Calculations on AuTe2Y (P3m1, No. 156) with revPBE (remark: doubtful: the gap is so narrow that the bands may be inverted) yield a hole mass (harmonic mean over directions) of 0.077 m_e.
With GLLB-SC, we obtain for ClTl (Cmcm, No. 63) ((100) biaxial strain, ε_∥ = +1%, ε_⊥ = 0) a hole mass (harmonic mean over directions) of 0.550 m_e. Experimentally, unstrained ClTl (Pm-3m) has a hole mass of 0.98 m_e (along perpendicular to [100], polaron mass, X point, perpendicular to 100, cyclotron resonance).
Calculations on Cd5SSe5Zn (Cm, No. 8) with LAK yield a hole mass (harmonic mean over directions) of 0.346 m_e.
With GGA-PBEsol, we obtain for GaAlAs2 (Cm) a hole mass (harmonic mean over directions) of 0.177 m_e.